Computed values

Task: estimate the r²SCAN+rVV10 result for Rb2Se2S [Cmc21, No. 36].
Answer: electron density of states mass 0.85 m_e, effective density of conduction states at 300 K 2e+19 per cm³, distance to the next conduction band 1.20 eV, hole mass 3.5 m_e, hole density of states mass 6.1 m_e and effective density of valence states at 300 K 3.7e+20 per cm³

Q: What does r2SCAN meta-GGA give for AcAlSeO6 [P312]?
A: The electron density of states mass is 0.60 m_e, the effective density of conduction states at 300 K is 1.2e+19 per cm³, the distance to the next conduction band is 3.62 eV, the hole mass is 3.0 m_e, the hole density of states mass is 10 m_e and the effective density of valence states at 300 K is 8.5e+20 per cm³.

Q: What does r2SCAN meta-GGA give for NH6AsO4 [I-42d]?
A: The electron density of states mass is 0.51 m_e, the effective density of conduction states at 300 K is 9.3e+18 per cm³, the distance to the next conduction band is 2.53 eV, the hole mass is 21 m_e, the hole density of states mass is 26 m_e and the effective density of valence states at 300 K is 3.3e+21 per cm³.

Q: What does r²SCAN+U give for Ba2NiTe3O12 [R-3m, No. 166]?
A: The electron density of states mass is 0.42 m_e, the effective density of conduction states at 300 K is 6.7e+18 per cm³, the distance to the next conduction band of its spin is 1.06 eV, the hole mass is 3.4 m_e, the hole density of states mass is 3.4 m_e and the effective density of valence states at 300 K is 1.6e+20 per cm³.

Task: estimate the r²SCAN+rVV10 result for KGaGe2F8 [P-1, No. 2].
Answer: electron density of states mass 0.80 m_e, effective density of conduction states at 300 K 1.8e+19 per cm³, distance to the next conduction band 0.27 eV, hole mass 2.5 m_e, hole density of states mass 6.2 m_e and effective density of valence states at 300 K 3.9e+20 per cm³

Task: estimate the r2SCAN meta-GGA result for GaAl2CrS6 [C2/c].
Answer: electron density of states mass 2.4 m_e, effective density of conduction states at 300 K 9.5e+19 per cm³, distance to the next conduction band of its spin 0.08 eV, distance to the conduction bottom of the other spin 0.03 eV, hole mass 1.6 m_e and hole density of states mass 1.7 m_e

Q: What does r²SCAN+rVV10 give for C15H13FN2S [P-1, No. 2]?
A: The electron density of states mass is 8.5 m_e, the effective density of conduction states at 300 K is 6.3e+20 per cm³, the distance to the next conduction band is 0.06 eV, the hole mass is 3.3 m_e, the hole density of states mass is 3.3 m_e and the effective density of valence states at 300 K is 1.5e+20 per cm³.

Q: What does r²SCAN+rVV10 give for TlAcI [R-3m, No. 166]?
A: The electron density of states mass is 1.4 m_e, the effective density of conduction states at 300 K is 4.4e+19 per cm³, the distance to the next conduction band is 0.73 eV, the hole mass is 0.82 m_e, the hole density of states mass is 0.77 m_e and the effective density of valence states at 300 K is 1.7e+19 per cm³.

Task: estimate the r2SCAN meta-GGA result for Cs3DyF6 [C2/m].
Answer: electron density of states mass 0.50 m_e, effective density of conduction states at 300 K 8.8e+18 per cm³, distance to the next conduction band 1.41 eV, hole mass 7.8 m_e, hole density of states mass 9.4 m_e and effective density of valence states at 300 K 7.2e+20 per cm³

Task: estimate the r²SCAN+rVV10 result for C15H16N2O5 [P21, No. 4].
Answer: electron density of states mass 21 m_e, effective density of conduction states at 300 K 2.5e+21 per cm³, distance to the next conduction band 0.00 eV, hole mass 4.6 m_e, hole density of states mass 3.5 m_e and effective density of valence states at 300 K 1.6e+20 per cm³

Task: estimate the r2SCAN meta-GGA result for Gd3BiO4Cl4 [Amm2, No. 38].
Answer: electron density of states mass 3.3 m_e, effective density of conduction states at 300 K 1.5e+20 per cm³, distance to the next conduction band of its spin 0.07 eV, distance to the conduction bottom of the other spin 0.24 eV, hole mass 1.6 m_e and hole density of states mass 0.99 m_e

Q: What does r2SCAN meta-GGA give for Ruddlesden–Popper Ho2Ti2O5S2?
A: The electron density of states mass is 2.1 m_e, the effective density of conduction states at 300 K is 7.7e+19 per cm³, the distance to the next conduction band is 0.02 eV, the hole mass is 0.78 m_e, the hole density of states mass is 2.5 m_e and the effective density of valence states at 300 K is 9.7e+19 per cm³.